Simulation summary

Task: estimate the r²SCAN result for the (011) surface of LaAsO [P21/m] (ending in As over O).
Answer: surface energy per unit area 0.5 J/m²

Q: What does r²SCAN give for Ca2Pt2Ag (011) [Immm, no. 71] (terminated by half a layer of Ag over Pt)?
A: The surface energy per unit area is 1.1 J/m².

Q: What does r2SCAN+U give for Cs2Fe(SO4)2·6H2O (10-2) [P21/c, no. 14] (terminated by half a layer of H over half a layer of H and H)?
A: The surface energy per unit area is 0.2 J/m².

Task: estimate the r²SCAN result for Hf3ZrN4 (0001) [P63/mmc, no. 194] (terminated by half a layer of Hf over N).
Answer: surface energy per unit area 2.8 J/m²

Task: estimate the r2SCAN+rVV10 result for the (001) surface of Rb2Pt3S4 [Fmmm] (ending in Rb over 2 S).
Answer: surface energy per unit area 0.2 J/m²

Q: What does r²SCAN give for NiCr2Se4 (20-1) [C2/m, no. 12] (terminated by Se over Cr)?
A: The surface energy per unit area is 0.5 J/m².

Task: estimate the r²SCAN result for LaMg2ZnP3 (10-12) [P63/mmc, no. 194] (terminated by half a layer of P over Mg).
Answer: surface energy per unit area 0.9 J/m²

Q: What does r2SCAN+rVV10 give for Ba2SiTe2S2 (001) [P21/m, no. 11] (terminated by Ba over Te)?
A: The surface energy per unit area is 0.5 J/m².

Q: What does r²SCAN give for the (101) surface of PrCuSb2 [P4/nmm] (ending in Sb over CuSb)?
A: The surface energy per unit area is 0.8 J/m².

Task: estimate the r2SCAN+rVV10 result for the (10-14) surface of NaGdSe2 [R-3m] (ending in NaGdSe2 over NaGdSe2).
Answer: surface energy per unit area 0.6 J/m²

Q: What does r²SCAN give for the (100) surface of Ni3O4 [Fd-3m] (ending in half a plane of Ni over Ni2O4)?
A: The surface energy per unit area is 1.3 J/m².

Task: estimate the r²SCAN result for the (100) surface of Sr2CuFeO3S [P4/nmm] (ending in Sr2CuFeO3S over Sr2CuFeO3S).
Answer: surface energy per unit area 1.0 J/m²

Task: estimate the r²SCAN result for Sc2AuGa2 (110) [P4/mbm, no. 127] (terminated by half a layer of Au over Sc).
Answer: surface energy per unit area 1.7 J/m²

Task: estimate the r2SCAN+rVV10 result for CuAlSe2 (100) [P42/m, no. 84] (terminated by half a layer of Cu over Se).
Answer: surface energy per unit area 0.3 J/m²

Task: estimate the r2SCAN+U result for the (001) surface of Zn2Fe(PO4)2·4H2O [P21/c] (ending in O (out of PO) over O, H, P (out of PO) and H).
Answer: surface energy per unit area 0.6 J/m²

Q: What does r2SCAN+rVV10 give for BaTeSe3 (100) [Pnma, no. 62] (terminated by Te over 3 Se)?
A: The surface energy per unit area is 0.4 J/m².